Calculated properties

* Rb2HgCl4 (P4/mmm): r²SCAN+rVV10 with independent particles and HSE06's gap, where absorption reaches 1 per μm (remark: by direct transitions alone, 1.32 eV above the indirect gap) photon energy at which absorption reaches 1 per μm 4.27 eV
* Zr5Ir3H (P63/mcm): DFT-r2SCAN density 11.06 g/cm³, energy above competing phases 15 meV/atom, cohesive energy 6.60 eV/atom, states at Fermi level 0.66 per eV per atom
* CuAs (P63/mmc): r²SCAN+rVV10 net magnetic moment 0.0 μB per atom
* NaLi3S2 (Pmc21): r²SCAN+rVV10 volume 16 Å³ per atom
* PbLaO2Cl (I4mm): DFT-r2SCAN net magnetic moment 0.0 μB per atom
* IrPdB (Fdd2): DFT-r2SCAN density 13.83 g/cm³, energy above competing phases -53 meV/atom, cohesive energy 6.11 eV/atom, states at Fermi level 0.41 per eV per atom
* Al2GeI2 (I-4m2), temperature: 300, bands: hse06, carriers: holes, doping: 19: perturbation theory (r²SCAN) electronic permittivity, as AMSET was given it 6.0
* KGe2SbTe4 (R-3m): DFT-HSE06 calculated least direct gap 1.24 eV
* tin selenohypodiphosphate (R-3): DFT-r2SCAN mean electron effective mass 0.34 electron masses
* SrCaNH (R3m): DFT-r2SCAN formation energy -0.8 eV per atom
* NaZnP (P63/mmc): LAK calculated band gap 1.9 eV
* HgInF4 (P-1): DFT-HSE06 calculated least direct gap 4.22 eV, calculated band gap with spin-orbit coupling 3.84 eV